Q: What does rev-vdW-DF2//r2SCAN+rVV10 give for the reaction benzaldehyde → C7H5O* + H* (by C-H scission) on clean tungsten (110) surface (1.13 nm² cell) (remark: r2SCAN+rVV10 missed its lab check on barriers; a lower path may exist)?
A: The activation barrier (from the adsorbed state) is 0.62 eV and the transition-state energy (relative to the separated reactants) is -3.61 eV.

Task: estimate the RPBE//r2SCAN+rVV10 result for the reaction O-H* + SiHCl3 → O-SiHCl2* + HCl (first ligand exchange) on amorphous SiO2 with 4.1 OH per nm² (1.45 nm² cell) (remark: r2SCAN+rVV10 missed its lab check on barriers; one patch of a glass that a learned potential made).
Answer: activation barrier (from the adsorbed state) 0.88 eV, transition-state energy (relative to the separated reactants) 1.20 eV, reverse barrier (from the adsorbed products) 1.13 eV and overall barrier (largest rise from any state to a later one, desorption included) 1.20 eV

Task: estimate the rev-vdW-DF2//r2SCAN+rVV10 result for the etch step (*N)3Si(NH2) + H2O(g) → (*N)3Si(OH) + NH3(g) (H2O replacing NH2) on a-Si3N4 (NH2 areal density = 4.3 nm⁻², NH areal density = 4.3 nm⁻²) (at the Si that starts bonded to N at 1.72, N at 1.75, N at 1.77 and N at 1.77 Å, whose 1.72 Å bond breaks, 1.16 nm² cell) (remark: r2SCAN+rVV10 missed its lab check on barriers; its edge-sharing tetrahedra may be unusually reactive; one patch of a glass that a learned potential made; one site of one small amorphous model; the surface is metastable, as it has a lower form).
Answer: activation barrier (from the adsorbed state) 1.46 eV, transition-state energy (relative to the separated reactants) 0.77 eV and reverse barrier (from the adsorbed products) 1.51 eV

Q: What does HSE06-D3(BJ)//r2SCAN+rVV10 give for the reaction aniline → NHPh* + H* (by N-H scission) on bare amorphous Al2O3 (1.11 nm² cell) (remark: r2SCAN+rVV10 missed its lab check on barriers; one patch of a glass that a learned potential made)?
A: The activation barrier (from the adsorbed state) is 0.95 eV and the transition-state energy (relative to the separated reactants) is -0.92 eV.

Task: estimate the rev-vdW-DF2//r2SCAN+rVV10 result for the etch step (*Si)2(*SiH)GeH + Cl2(g) → (*Si)2GeHCl + *SiHCl (Cl2 breaking the Ge-Si dimer bond) on Si0.5Ge0.5(100)(2×1) with one H per dimer atom (at a site where one Ge atom starts bonded to H at 1.54, Si at 2.40, Si at 2.41, Si at 2.44 Å, 1.22 nm² cell) (remark: r2SCAN+rVV10 missed its lab check on barriers; a lower path may exist; one random arrangement of the alloy).
Answer: activation barrier (from the adsorbed state) 0.17 eV, transition-state energy (relative to the separated reactants) -0.08 eV, reverse barrier 2.87 eV and overall barrier (largest rise from any state to a later one) 0.17 eV

Task: estimate the HSE06-D3(BJ)//r2SCAN+rVV10 with a ωB97M-V cluster correction result for the reaction Cl* + H* → HCl(g) (recombinative desorption) at the two atoms of one dimer (Ge-Cl and Ge-H) on otherwise H-covered Ge(001)-2×1, strained by −1.5% in its plane (2.48 nm² cell) (remark: r2SCAN+rVV10 missed its lab check on barriers).
Answer: activation barrier 1.93 eV, reverse barrier (from the adsorbed products) 0.08 eV and overall barrier (largest rise from any state to a later one, desorption included) 2.15 eV

Q: What does r2SCAN+rVV10 give for the reaction Si-H* + SiCl4 → Si-SiCl3* + HCl (ligand exchange on a hydrogen-ended surface) on Si(100)-(2×1):H, one H per surface dimer atom (1.18 nm² cell) (remark: not checked against measurements)?
A: The activation barrier (from the adsorbed state) is 2.02 eV, the transition-state energy (relative to the separated reactants) is 1.72 eV, the reverse barrier (from the adsorbed products) is 1.43 eV and the overall barrier (largest rise from any state to a later one, desorption included) is 2.02 eV.

Task: estimate the r2SCAN on r2SCAN+rVV10 geometries result for the reaction Si-H + H2O → Si-OH + H2 of one molecule with one Si-H bond in Si36N22C28H54 model of a-SiCN:H at 39 at% H (at the bond with the lowest transition state found) (remark: barely checked against measurements; the glass is a bond-switching model; probably about 0.2 eV too low, to judge by coupled cluster on molecules).
Answer: activation barrier (from the molecule's lowest state beside the bond) 1.56 eV

Q: What does RPBE//r2SCAN+rVV10 give for the reaction H* + H* → H2(g) (recombinative desorption) at neighbouring atoms of two dimers in one row (Si-H and Si-H) on otherwise bare Si(001)-2×1 with one Sb atom in the nearest like top site that isn't bonded to the site (2.36 nm² cell) (remark: r2SCAN+rVV10 missed its lab check on barriers; a bare dimer is flat rather than buckled in some state)?
A: The activation barrier is 2.08 eV and the reverse barrier (from the adsorbed products) is 0.14 eV.

Task: estimate the rev-vdW-DF2//r2SCAN+rVV10 result for the reaction N-H* + N-AlMeCl* → (N)2AlCl* + CH4 (later ligand exchange; following N-H* + AlMe2Cl → N-AlMeCl* + CH4; the grafted Al is bonded to one N and one NH2 of the surface) on AlN(10-10) with NH2 on every surface Al and H on every surface N, one per atom (0.93 nm² cell) (remark: r2SCAN+rVV10 missed its lab check on barriers; may be largely strain).
Answer: activation barrier 1.59 eV and reverse barrier (from the adsorbed products) 1.20 eV

Task: estimate the RPBE//r2SCAN+rVV10 result for the reaction O-H* + ZrCl4 → O-ZrCl3* + HCl (first ligand exchange) on amorphous HfO2 with 6.7 OH/nm² (1.19 nm² cell) (remark: r2SCAN+rVV10 missed its lab check on barriers; one patch of a glass that a learned potential made; the saddle may be that of another motion).
Answer: activation barrier (from the adsorbed state) 0.86 eV, transition-state energy (relative to the separated reactants) -0.01 eV, reverse barrier (from the adsorbed products) 0.02 eV and overall barrier (largest rise from any state to a later one, desorption included) 0.86 eV

Task: estimate the HSE06-D3(BJ)//r2SCAN+rVV10 with a ωB97M-V cluster correction result for the reaction BH3(g) → BH2* + H* (dissociative adsorption; BH2 goes to the Sn atom and H to the Ge atom) at the two atoms of one dimer (bare Ge and bare Sn) on H-terminated Ge(001)-(2×1) except at the reaction site (2.56 nm² cell) (remark: r2SCAN+rVV10 missed its lab check on barriers).
Answer: activation barrier (from the adsorbed state) 0.15 eV, transition-state energy (relative to the separated reactants) -0.93 eV and reverse barrier 0.39 eV

Task: estimate the RPBE//r2SCAN+rVV10 result for the reaction Ru(EtCp)(NC4H4) → Ru(EtCp)* + NC4H4* (Ru(EtCp)(NC4H4) = (ethylcyclopentadienyl)(pyrrolyl)ruthenium) on clean molybdenum (110) surface (1.12 nm² cell) (remark: r2SCAN+rVV10 missed its lab check on barriers; a higher saddle may lie on the way; the adsorbed molecule has a nearly broken bond).
Answer: activation barrier (from the adsorbed state) 0.09 eV

Task: estimate the HSE06-D3(BJ)//r2SCAN+rVV10 result for the reaction OH* + H2 → H* + H2O on wurtzite CoO(0001) with 5.7 bridging OH per nm² (a model of native cobalt oxide) (1.40 nm² cell) (remark: r2SCAN+rVV10 missed its lab check on barriers).
Answer: activation barrier (from the adsorbed state) 0.38 eV and transition-state energy (relative to the separated reactants) 0.26 eV

Q: What does r2SCAN+rVV10 give for the reaction Hf(NEtMe)4 → Hf(NEtMe)3* + NEtMe* (with further changes of bonds; Hf(NEtMe)4 = tetrakis(ethylmethylamido)hafnium) on clean C54-TiSi2(001) (1.57 nm² cell) (remark: this method missed its lab check on barriers; includes a rearrangement of the surface; other bonds change too; the saddle may be that of another motion; the slab has a lower form)?
A: The activation barrier (from the adsorbed state) is 0.56 eV.

Q: What does r2SCAN+rVV10 give for the reaction BH3(g) → BH2* + H* (dissociative adsorption) at two neighbouring top atoms (bare C and bare C) on otherwise H-covered 4H-SiC(000-1) (0.98 nm² cell) (remark: this method missed its lab check on barriers; a spin crossing wasn't calculated; no saddle was found; the barrier from the intact adsorbed state is unknown)?
A: The activation barrier (from the start of the path) is 0.00 eV.